DFT results

* AuCoCuSn (space group P3m1), at 10 gigapascals: HSE06 average volume per atom 15.8 Å3/atom